* AgAs2Sc, film, in (101) orientation,, ca. 11 Å thick, in the ordered crystal's own setting, outermost Ag sites occupied by Cd: DFT (PBEsol) work function 3.33 eV